First-principles data

formula & symmetry & case & theory & cell volume per atom [Å^3/atom] \\
\hline
CuV$_4$O$_{11}$ & Cm & - & r²SCAN & 11.5 \\
ScSb0.233As0.767 & Fm-3m & random alloy & r2SCAN+rVV10 & 21.4 \\
Mg$_{0.625}$Ni$_{0.375}$TiO$_3$ & R-3 & substitutionally disordered alloy & r2SCAN+U & 10.2 \\
MgSe$_{0.244}$Te$_{0.756}$ & F-43m & substitutionally disordered alloy & r2SCAN+rVV10 & 31.4 \\
Hf5CN4 & R-3m & - & r²SCAN & 11.8 \\
La$_4$NiO$_8$ & Cmmm & - & r²SCAN & 13.8 \\
Ti2In0.5Al0.5N & P63/mmc & random alloy & r²SCAN & 13.7 \\
Cu2ZnSiSe4 & Pmn21 & - & r²SCAN & 21.1 \\